DFT results

formula; space group; system; theory; remark; result; measured
RuCuAl4; C2/m; +3% uniaxial strain along [100]; r2SCAN; -; "DOS within ~0.2 eV of EF 0.228 states/eV per atom; energy difference ΔE with respect to the unstrained lattice 6.132 meV per atom; uniaxial stress (tension positive) 4.382 GPa"; -
MnAl; P4/mmm; -2.25% uniaxial strain along [001], other dimensions held; r2SCAN; -; "DOS within ~0.2 eV of EF 0.503 states/eV per atom; avg. Fermi velocity vF 5.151 10⁵ m/s; spin polarization near EF -46.10 %; maximum site-projected spin moment 2.725 Bohr magnetons; energy difference ΔE with respect to the unstrained lattice 2.828 meV per atom; uniaxial stress (tension positive) -3.437 GPa"; unstrained MnAl (τ, P4/mmm): ordered moment 1.94 μB (for Mn)
hexagonal Mg₃Si₂Zn₄; P6̄2m; -; PBEsol; -; DOS within ~0.2 eV of EF 0.354 states/eV per atom; -
orthorhombic Cu₄LaSi₄Y; Cmmm; -; optB88-vdW; -; DOS within ~0.2 eV of EF 0.255 states/eV per atom; -
Ta3Ru2CN4; P3m1; -; BEEF-vdW; -; DOS within ~0.2 eV of EF 0.728 states/eV per atom; -
trigonal Se₆SnTi₂; P3̄1m; -; r2SCAN+D3(BJ); -; DOS within ~0.2 eV of EF 0.209 states/eV per atom; -
monoclinic N₄Ta₂Ti₃; C2/m; P = 4 GPa; rev-vdW-DF2; -; DOS within ~0.2 eV of EF 0.425 states/eV per atom; -
rhombohedral SbSc₂Se; R3̄m; -; r2SCAN; -; "DOS within ~0.2 eV of EF 0.477 states/eV per atom; avg. Fermi velocity vF 4.982 10⁵ m/s; G_VRH 47.09 GPa; aggregate Young's modulus Y (VRH) 117.1 GPa; C11 132.1 GPa; C12 38.18 GPa"; -
orthorhombic Al₃CoNi₃Pt; Amm2; -; AM05; -; DOS within ~0.2 eV of EF 0.634 states/eV per atom; -
tetragonal Au₅HfY₄; P4/mmm; -; TASK; doubtful; DOS within ~0.2 eV of EF 0.581 states/eV per atom; -
rhombohedral As₂In₅N₃; R3m; -; SG4; doubtful; DOS within ~0.2 eV of EF 0.112 states/eV per atom; -
DyNb2Al4; I4/mmm; -; MVS; -; "DOS within ~0.2 eV of EF 0.585 states/eV per atom; spin polarization near EF -28.81 %; maximum site-projected spin moment 5.093 Bohr magnetons"; -
tetragonal Nb₅Pd; P4/mmm; -; PBEsol; -; DOS within ~0.2 eV of EF 1.067 states/eV per atom; -
cubic Ca₃HgO; Pm3̄m; lattice fixed to that of Ca₃ZnO; LDA; -; DOS within ~0.2 eV of EF 0.669 states/eV per atom; -
cubic Mg₂OSc₆; Fm3̄m; P = 1.5 GPa; r2SCAN; -; DOS within ~0.2 eV of EF 0.918 states/eV per atom; -
delafossite CoO₂Pd; -; -; PBEsol; -; "DOS within ~0.2 eV of EF 0.168 states/eV per atom; avg. Fermi velocity vF 5.120 10⁵ m/s"; -